compound  symmetry  system  functional  remark  result
Mg2S3SeZn2  Pm  -  DD-r²SCANH  -  calculated widest gap near the Fermi level 4.115 eV; calculated gap between filled and empty levels 4.115 eV
Ti2VPd9  P4/mmm  -  r²SCAN+rVV10  -  density of states within about 0.4 eV of the Fermi level 0.428 states/eV per atom; spin polarisation near the Fermi level 43.19 %; largest spin moment on one atom 1.901 μB
Ge3SiSn2  P1  neutral Si-site vacancy (next to 2 Ge and 2 Sn), vs. pure elements, 24 atoms/cell  HSE  doubtful: it includes the strain energy of another functional's geometry  formation energy 2.0 eV
ζ-Nb2O5  -  Zn substituting for Nb, 1 out of 8  PBEsol+U  -  net spin moment of the cell 3 μB; largest spin moment on one atom 0.993 μB
stannite Cu2S4SnZn  -  Bi substituting for S, 1 out of 16  r²SCAN  -  lattice constant a 5.435 Å; lattice constant c 11.03 Å; mean distance from the doped site to its 4 nearest neighbours 2.670 Å; change in volume per atom 2.728 %
CoNi4Pt  Cmmm  -  EAM (force field)  -  volume 11 Å³ per atom
In3La2Te6Y  C2/m  neutral native Te interstitial, vs. pure elements, 36 atoms/cell  r²SCAN+SOC  doubtful: it includes the strain energy of another functional's geometry  formation energy 1.1 eV
NTiZr(010) surface  Pmmn  10.3 Å slab  GGA-PBEsol  -  density of states within about 0.2 eV of the Fermi level 0.752 states/eV per atom
AlBi2LaO6  R3  -  r²SCAN  -  mean electron effective mass 0.79 electron masses
CoCuRu(10-10) surface  P-3m1  8.9 Å slab  HSE  doubtful  work function 4.4 eV
Ba3Ga4Si2  C2/m  -  GGA-PBEsol  -  elastic Debye temperature 299.8 K
HfS8Zr3  R-3m  2D form, 3L  HSE12  -  ionization potential 7.2 eV
MoNb2Ru  Fm-3m  -  r²SCAN+D3(BJ)+SOC  -  density of states within about 0.4 eV of the Fermi level 0.442 states/eV per atom
CoZnZr  P-62m  -  r²SCAN  doubtful: the cells may be in different spin or electronic states, so their differences needn't come from the stated change  volume 15 Å³ per atom
Mo2Nb6Ta(001) surface  C2/m  9.2 Å slab  r²SCAN+SOC  -  density of states within about 0.2 eV of the Fermi level 0.987 states/eV per atom
Fe4Co  Fmmm  -  HSE  -  density of states within about 0.2 eV of the Fermi level 0.411 states/eV per atom; spin polarisation near the Fermi level -51.94 %; largest spin moment on one atom 3.001 μB